SiO2(101) (α-cristobalite, 4.9 single silanols/nm²), band of the bend of OH bonded to Si (the higher in wavenumber of 2 such; one mode per cell) at the reacting site after the step O-HfCl3* + NH3 → O-HfCl2(NH2)* + HCl (earlier: HfCl4 binds at O-H and loses Cl as HCl), 1.6 nm² cell by rev-vdW-DF2 (remark: such values missed their lab check in r2SCAN+rVV10; the product may have lower forms) => harmonic wavenumber 1141 cm-1
clean Si(001)-2×1, band of the bend of SiH bonded to three Si (2 modes per cell) at the reacting site after the step H2O(g) → OH* + H* (at the two atoms of one dimer (bare Si and bare Si)), 2.4 nm² cell by r2SCAN+rVV10 (remark: the product may have lower forms) => harmonic wavenumber (intensity-weighted mean) 617 cm-1, harmonic wavenumber with D in place of H 456 cm-1
β-Si3N4, C_{Si} defect, charge 0, Cs symmetry, local vibrational mode: the highest of 3, in a phonon gap by r²SCAN (remark: its lab check passed, but had no case like this) => harmonic wavenumber 783 cm-1, harmonic wavenumber (¹³C in place of ¹²C at the defect's C) 774 cm-1, harmonic wavenumber (¹⁵N in place of ¹⁴N at an N 1.54 Å from the defect's C) 778 cm-1
monoclinic HfO2 (P21/c), vacancy of Hf next to interstitial H, charge -3, C1 symmetry, local vibrational mode: the 2nd highest of 2, a bend or wag of H across its bond to O by RPBE at r2SCAN's lattice => harmonic wavenumber 1038 cm-1
4H-SiC (P63mc), C_{i}-B_{Si}, 4H polytype, charge 0, Cs symmetry, local vibrational mode: the 4th highest of 5, mostly of atoms other than the defect's C and B, in a phonon gap by r²SCAN (remark: its lab check passed, but had no case like this) => harmonic wavenumber 718 cm-1, harmonic wavenumber (¹³C in place of ¹²C at a C 1.52 Å from the defect's C) 703 cm-1
hydroxylated α-Al2O3(0001) surface with 15.3 bridging OH groups per nm², band of the O-H stretch of hydrogen-bonded OH bonded to two Al (the 4th highest in wavenumber of 4 such; one mode per cell) at the reacting site before the step O-H* + O-MoF5* → (O)2MoF4* + HF (earlier: MoF6 binds at O-H and loses F as HF), 1.4 nm² cell by rev-vdW-DF2 (remark: such values missed their lab check in r2SCAN+rVV10) => harmonic wavenumber 3439 cm-1
cubic C (Fd-3m), H_{i}-C_{i}, charge +1, Cs symmetry, local vibrational mode: the 2nd highest of 6 found about its light atoms by HSE06 at r2SCAN's lattice => harmonic wavenumber 1888 cm-1